Simulation summary

Q: What does RPBE ΔSCF on r²SCAN+rVV10 geometries give for a surface Ir atom (bonded to 9 Ir, and to Br of the adsorbate; 1.2 Å below the adsorbate-free surface's top heavy atom; one of 2 alike) beside intact adsorbed SiBr4 on Ir(111), with a quarter layer of O in fcc hollows (2×2) (coverage 0.98 per nm²) (remark: its lab check passed, but had no case like this; at best metastable, as a reacted form is lower)?
A: The Ir 4f7/2 BE (vs. E_F, one-point calibration to experiment) is 60.47 eV and the ΔBE(Ir 4f7/2) vs. the substrate peak is -0.34 eV.